DFT-r2SCAN gives cubic Ti3SnH (space group Pm-3m) a dip position in the reflection spectrum of 670 nm and a reflectance at the dip minimum of 49 %. DFT-r2SCAN gives tetragonal Ti2Co2Pd (space group P4/mbm) a dip position in the reflection spectrum of 520 nm and a reflectance at the dip minimum of 54 %. DFT-r2SCAN gives tetragonal Y2CdGe2 (space group P4/mbm) a dip position in the reflection spectrum of 700 nm and a reflectance at the dip minimum of 44 %. DFT-r2SCAN gives rhombohedral LaPdGa2 (space group R-3m) a dip position in the reflection spectrum of 550 nm and a reflectance at the dip minimum of 42 %. DFT-r2SCAN gives tetragonal Sc4TiPt5 (space group P4/mmm) a dip position in the reflection spectrum of 440 nm and a reflectance at the dip minimum of 19 %. DFT-r2SCAN predicts that NaPd6Si4 (space group P-6m2) has a dip position in the reflection spectrum of 560 nm and a reflectance at the dip minimum of 46 %. DFT-r2SCAN gives Nb2NiRh2 (space group C2/m) a dip position in the reflection spectrum of 430 nm and a reflectance at the dip minimum of 58 %. r²SCAN+rVV10 predicts that Y3ZnC3 (space group Pmma) has a dip position in the reflection spectrum of 520 nm and a reflectance at the dip minimum of 28 %. DFT-r2SCAN gives trigonal LaScNi2Sn2 (space group P-3m1) a dip position in the reflection spectrum of 630 nm and a reflectance at the dip minimum of 41 %. DFT-r2SCAN gives orthorhombic Y6Rh2Ga (space group Immm) a dip position in the reflection spectrum of 600 nm and a reflectance at the dip minimum of 53 %. DFT-r2SCAN predicts that tetragonal EuFeOSe (space group P4/nmm) has a dip position in the reflection spectrum of 460 nm and a reflectance at the dip minimum of 15 %. DFT-r2SCAN predicts that tetragonal Li2IrPdN (space group P4/mmm) has a dip position in the reflection spectrum of 700 nm and a reflectance at the dip minimum of 50 %. r²SCAN+rVV10 predicts that monoclinic Y6GaTe5 (space group C2/m) has a dip position in the reflection spectrum of 420 nm and a reflectance at the dip minimum of 24 %. DFT-r2SCAN predicts that ZrRh4Zn2Ga (space group P4/mmm) has a dip position in the reflection spectrum of 650 nm and a reflectance at the dip minimum of 48 %. DFT-r2SCAN gives tetragonal YbGa5 (space group I4/mmm) a dip position in the reflection spectrum of 600 nm and a reflectance at the dip minimum of 58 %. DFT-r2SCAN gives orthorhombic Lu2Ir3Si5 (space group Ibam) a dip position in the reflection spectrum of 510 nm and a reflectance at the dip minimum of 36 %.